r2SCAN+rVV10//rev-vdW-DF2 run on the reaction Mo((CH3)3CNH)N* + H* → MoN* + (CH3)3CNH2* on Mo/N-terminated β-Mo2N(001) (remark: the same calculation in rev-vdW-DF2 missed its lab check; the saddle is only one stage's, and another may be higher; DFT didn't follow the whole path) finished: E_act vs. separately adsorbed reactants = 2.10 eV
r²SCAN run on α-quartz SiO2, Hf_{Si}-H_{i} complex, charge -1, C1 symmetry, local vibrational mode: the highest of 4, mainly a stretch of Hf-H finished: fraction of the mode's kinetic energy localized on the defect's H atom = 0.97, inclination to the c axis of the motion of the hydrogen atom in the defect = 67 degrees
HSE06 on r2SCAN geometries run on amorphous In-Zn oxide (In:Zn = 5:1), O atom (bonded to 3 In and 1 Zn; 3.88 Å from the defect) at interstitial H (charge +1; as a hydroxyl; nearest metals In at 2.6 Å, In at 2.7 Å, In at 2.9 Å, In at 3.0 Å and In at 3.2 Å) (remark: such values missed their lab check; a learned potential made the glass) finished: ¹⁷O quadrupole coupling C_Q (eQV_zz/h) = -3.63 MHz
r²SCAN run on In-Ga-Zn oxide (amorphous, 2:1:3 metal atomic ratio), In atom (bonded to 5 O; to 4 O without the defect; 2.72 Å from the defect) at interstitial H (charge -1; as a hydroxyl; nearest metals Zn at 2.4 Å, Zn at 2.6 Å, In at 2.7 Å, In at 2.7 Å and Zn at 2.8 Å) (remark: not checked against measurements; a learned potential made the glass; it may ionize in a larger cell; metals trap two of the electrons, and in HSE06 such forms are almost never as stable as charge +1; includes a lasting rearrangement of the glass; without the cell's charged background, about 0.2 eV higher per unit of positive charge; with the core hole its sign may differ) finished: initial-state In 1s binding energy relative to the average for indium in the defect-free film = 0.31 eV, ΔE_B(In 1s, initial state) with respect to the same site in the defect-free cell = -0.08 eV
HSE06 on r2SCAN geometries run on In-Ga-Zn oxide (amorphous, 1:1:2 metal atomic ratio), H atom (neighbours Ga at 1.61 Å (which has 3 O), Zn at 1.84 Å (4 O), Zn at 2.18 Å (4 O); nearest O at 2.39 and 2.49 Å) at an O vacancy holding one H (charge -1; as H on metal; the missing O was bonded to 1 Ga and 2 Zn; nearest metals Zn at 1.6 Å, Zn at 1.9 Å, Ga at 2.0 Å, Zn at 2.9 Å and Ga at 3.3 Å) (remark: such values missed their lab check, which had only other elements; a learned potential made the glass; it may ionize in a larger cell; metals trap two of the electrons, and in HSE06 such forms are almost never as stable as charge +1) finished: ²H C_Q = 0.067 MHz, η (EFG) = 0.43
PBE0-D3(BJ)//ωB97X-D3(BJ) run on gas-phase dissociative electron attachment e⁻ + GaH(OtBu) → GaH + OtBu⁻ (remark: not checked against measurements) finished: thermodynamic threshold energy at 0 K = 0.72 eV
r2SCAN on r2SCAN+rVV10 geometries run on C on the N site at the 180° domain boundary on the (11-20) plane in wurtzite AlN, armchair inversion domain wall, charge state q = -1, areal defect density 1/(107 Å²), flat-wall motion (remark: not checked against measurements; uncorrected for its images' field, which can attract the wall) finished: E_a for the wall step through the defect, easier direction = 1.894 eV, energy barrier for the domain wall to step through the defect in the harder direction = 1.894 eV, ΔE_barrier for the DW to pass the defect, overall, easier direction = 2.096 eV, largest overall uphill energy for the domain wall to get past the defect, harder of the two directions = 2.096 eV
rev-vdW-DF2//ωB97M-V run on gas-phase reaction CH2ICHO → CH2CO + HI (remark: the same calculation in ωB97M-V missed its lab check on main-group barriers) finished: activation enthalpy at 298 K (one step) = 158.0 kJ/mol
rev-vdW-DF2//r2SCAN+rVV10 run on clean TiO2-terminated (001) surface of tetragonal SrTiO3, etch step *TiF + HF(g) → *TiF-F + H (on 1 O) (HF splitting its H-F bond; once the site has reacted with 1 HF), in-plane supercell area: 1.21 nm2 (remark: not checked against measurements; a barrierless path may exist; a higher saddle may lie on the way; a lower path may exist; a surface atom is also pulled from its site) finished: barrier height measured from the adsorbed state = 0.96 eV, transition-state energy relative to the separated reactants = 0.09 eV, activation barrier in the reverse direction = 0.84 eV
r²SCAN run on In-Ga-Zn oxide (amorphous, 4:1:1 metal atomic ratio), In atom (neighbours O at 2.08, 2.11, 2.17, 2.23, 2.39 and 2.54 Å; nearest metal In at 3.22 Å; 6.06 Å from the defect) at an O vacancy (charge +1; the missing O was bonded to 3 In and 2 Zn; nearest metals In at 2.4 Å, Zn at 2.4 Å, In at 2.5 Å, Zn at 2.5 Å and In at 2.6 Å) (remark: a learned potential made the glass; it may ionize in a larger cell; this form is never the stable one in HSE06) finished: atomic s spin population ρ_s in the PAW sphere = 0.004 electrons, p contribution to the atom's net spin in its projector augmented-wave (PAW) sphere = 0.001 electrons, d-projected spin population within the atomic PAW sphere = 0.001 electrons
HSE06 on r2SCAN+rVV10 geometries run on AlN (wurtzite), Dy content 8.33% of cation sites, fully relaxed Al44Dy4N48 supercell, one special quasi-random structure (remark: this method missed its lab check; 4f levels left out) finished: calculated bandgap energy (counting any defect levels) = 4.93 eV
LAK on r2SCAN geometries run on a-InGaZnO4, O atom (bonded to 2 Ga and 1 Zn; 3.38 Å from the defect) at interstitial H (charge +1; as a hydroxyl; nearest metals Ga at 2.4 Å, In at 2.6 Å, Ga at 2.8 Å, Ga at 2.9 Å and Zn at 3.0 Å) (remark: such values missed their lab check; a learned potential made the glass; includes a lasting rearrangement of the glass) finished: ¹⁷O quadrupole coupling C_Q (eQV_zz/h) = 5.51 MHz
r²SCAN run on Ge (space group Fd-3m), interstitial Cu at the Lomer edge dislocation, Burgers vector 1/2⟨110⟩, line along ⟨110⟩, glide plane (001), core structure: 5/7 ring, one defect per 16.1 Å of line (remark: the crystal between the cell's cores is strongly sheared) finished: d_min(Cu–X) in bulk, X = any neighboring atom, charge state +1 = 2.45 Å, Lowdin charge of Cu, bulk defect in charge state +1 = 0.83 e
rev-vdW-DF2 run on single antimony solute atom on a substitutional site 1.5 Å below the (100) surface of tungsten finished: Sb z-coordinate relative to the top atoms of the clean slab (positive towards vacuum) = -0.73 Å, distance of Sb from the ideal lattice position = 0.74 Å, d_min(Sb–W) = 2.89 Å, q_Bader(Sb) = -0.30 e, maximum displacement of the host atoms = 0.79 Å
HSE06 (partly with r2SCAN force constants) + T-matrix and Boltzmann transport run on 3C-SiC (space group No. 216), Cd_{C}, q = +4, defect density 1×10²⁰ cm⁻³, RTA at 300 K, without phonon-carrier scattering (remark: the same calculation in r2SCAN missed its lab check on dopants that give free carriers; the defect's scattering is probably a little low; from a small supercell, whose images affect the defect strongly; rough, as an atom is too loosely held to be harmonic) finished: phonon frequency f_50 at 50% of the accumulated κ_ph = 4.5 THz, mean free path below which phonons carry 50% of the heat = 360 nm
r2SCAN+rVV10 run on Cu (111), bare, full inhibitor layer of hexanethiol (bound by HexSH → C6H13S* + ½ H2), 1.48 nm² surface unit cell, packing density 6.1 molecules/nm² finished: mean interatomic distance of the S-Cu bonds to the surface = 2.31 Å, average total Bader charge of the largest chemisorbed fragment of a molecule = -0.42 e, Δμ_z of the cell relative to the uninhibited surface, with z along the outward normal and positive meaning positive end outward = 1.62 e Å
ωB97M-V/SMD//B3LYP-D4 run on the aqueous cleavage of the Si-N bond of Si(NH2)2(OH)-N(SiH3)2 (a cluster model of silicon nitride) by HF, 3 further explicit waters, etchant at 1 mol/L, associative path (remark: this method missed its lab check) finished: free energy of the pre-reaction complex with respect to the isolated reactants at 25 °C = -1.4 kJ/mol, free energy of the Si–F bond-forming transition state TS1 relative to the isolated reactants at 25 °C = 13.7 kJ/mol, Gibbs energy change from the separated reactants to the first intermediate (adduct) at 25 °C = -31.1 kJ/mol, Gibbs free energy of the second transition state (H transfer) relative to the separated reactants at 25 °C = 8.8 kJ/mol, relative Gibbs energy of the adduct INT2 (25 °C, separated reactants as zero) = 8.2 kJ/mol, G(TS3) − ΣG(isolated reactants) for Si–O bond making with H transfer at 25 °C = 18.9 kJ/mol
detailed balance with unit sticking on r2SCAN+rVV10//rev-vdW-DF2 run on Ru(EtCp)2 adsorbed on Ru(10-15) (remark: the same calculation in rev-vdW-DF2 missed its lab check on binding energies) finished: base-10 logarithm of the desorption rate constant in s⁻¹ at 200 °C = -22.9, base-10 logarithm of the desorption rate constant in s⁻¹ at 300 °C = -15.9, base-10 logarithm of the desorption rate constant in s⁻¹ at 400 °C = -11.0
rev-vdW-DF2 run on C_ad on the (111) face of Rh, 1.8 carbon atoms per square nanometre, energetically most favourable site (remark: this method missed its lab check on pure metals) finished: reaction energy ΔE for CH4(g) + * → C* + 2 H2(g) (negative if exothermic) = 1.38 eV
LAK on r2SCAN geometries run on amorphous In-Ga-Zn oxide (In:Ga:Zn = 2:1:1), O atom (bonded to 2 In and 1 Ga at 1.83 to 2.21 Å), defect-free, quenched sample 5 (remark: such values missed their lab check; a learned potential made the glass) finished: ¹⁷O quadrupole coupling C_Q (eQV_zz/h) = 4.65 MHz
r²SCAN run on Si substituting for Al at the Σ5 (210)[001] symmetric tilt grain boundary in L12 Al3Sc, substituting for Al 2.9 Å from the boundary plane, one solute atom per 1.12 nm² (remark: not checked against measurements) finished: energy of the segregated solute minus that of the solute on a substitutional site in bulk Al3Sc = 0.04 eV
r2SCAN molecular dynamics run on graphite(0001) surface, one impact of a neutral 5 eV Ar atom, incidence angle 60° from the surface normal, impact parameters 1.79 and 1.37 Å to two top-layer C atoms, slab at 0 K (remark: not checked against measurements; one trajectory, not a mean) finished: number of unhealed bond breaks in the slab = 0.00
PBE0-D3(BJ) run on gaseous SnH (remark: spin-orbit coupling is treated only roughly) finished: d(Sn-H), centre to ligand = 1.779 Å, IAO net atomic charge on the central tin atom = 0.16 e, net atomic charge of the central tin atom by Bader partitioning = 0.43 e
r²SCAN run on Au1 Ca1 Ga1 (space group No. 62), crystal structure from r2SCAN, cell edges b, a, c in order of increasing length finished: G/A (ballistic) across (111) = 0.416 ×10¹⁵ S/m²